Calculated properties

When an O atom (neighbours Zn at 1.93 Å (which has 4 O), In at 2.05 Å (5 O), In at 2.13 Å (6 O)) in non-crystalline In-Zn oxide of metal composition In:Zn = 5:1 (quenched, defect-free, sample ID 5, 1 eV broadening applied, energy calibrant: measured ZnO peak) is calculated with r²SCAN with half a core hole (remark: such values missed their lab check; a learned potential made the glass), the onset of the O K-edge absorption (where the cross-section reaches 0.25 Mb) is 531.20 eV, the centroid of the O K-edge absorption (over 528 to 548 eV) is 538.21 eV, the peak energy of the O K-edge absorption (1st of 3 peaks) is 534.4 eV, the peak energy of the O K-edge absorption (2nd of 3 peaks) is 537.4 eV and the peak energy of the O K-edge absorption (3rd of 3 peaks) is 540.2 eV.
When an O atom (neighbours Zn at 1.94 Å (which has 4 O), Zn at 1.97 Å (4 O), Zn at 2.00 Å (4 O), In at 2.19 Å (4 O); 3.15 Å from the defect) at an O vacancy (charge 0; the missing O was bonded to 1 In and 3 Zn; nearest metals Zn at 1.6 Å, In at 1.6 Å, Zn at 2.2 Å, Zn at 2.8 Å and In at 3.3 Å) in non-crystalline In-Zn oxide of metal composition In:Zn = 1:2 (spectral broadening 1 eV, measured ZnO peak used as the energy calibration standard) is calculated with LAK with a full core hole on r²SCAN geometries (remark: such values missed their lab check; a learned potential made the glass; it may ionize in a larger cell), the onset of the O K-edge absorption (where the cross-section reaches 0.25 Mb) is 531.80 eV, the centroid of the O K-edge absorption (over 528 to 548 eV) is 538.49 eV, the peak energy of the O K-edge absorption (1st of 3 peaks) is 534.3 eV, the peak energy of the O K-edge absorption (2nd of 3 peaks) is 537.1 eV and the peak energy of the O K-edge absorption (3rd of 3 peaks) is 538.6 eV.
When an O atom (neighbours In at 2.12 Å (which has 5 O), In at 2.20 Å (6 O), In at 2.31 Å (6 O), In at 2.33 Å (5 O)) in non-crystalline In-Ga oxide of metal composition In:Ga = 2:1 (quenched, defect-free, sample ID 1, 1 eV broadening applied, energy calibrant: measured ZnO peak) is calculated with r²SCAN with a full core hole (remark: such values missed their lab check; a learned potential made the glass), the onset of the O K-edge absorption (where the cross-section reaches 0.25 Mb) is 531.53 eV, the centroid of the O K-edge absorption (over 528 to 548 eV) is 538.20 eV, the peak energy of the O K-edge absorption (1st of 3 peaks) is 533.1 eV, the peak energy of the O K-edge absorption (2nd of 3 peaks) is 536.9 eV and the peak energy of the O K-edge absorption (3rd of 3 peaks) is 545.6 eV.
We ran r²SCAN with a full core hole on an O atom (neighbours Ga at 1.87 Å (which has 4 O), In at 2.03 Å (5 O), In at 2.19 Å (5 O); 2.39 Å from the defect) at an O vacancy (charge +2; the missing O was bonded to 1 In and 2 Zn; nearest metals Zn at 2.2 Å, In at 2.4 Å, Zn at 3.0 Å, Ga at 3.1 Å and Ga at 3.2 Å) in amorphous InGaZnO4 of low density (5.24 g/cm³) (1 eV broadening, energy scale calibrated to ZnO's measured peak) (remark: such values missed their lab check; a learned potential made the glass) and found that its onset of the O K-edge absorption (where the cross-section reaches 0.25 Mb) is 530.83 eV, its centroid of the O K-edge absorption (over 528 to 548 eV) is 538.16 eV, its peak energy of the O K-edge absorption (1st of 2 peaks) is 532.6 eV and its peak energy of the O K-edge absorption (2nd of 2 peaks) is 536.2 eV.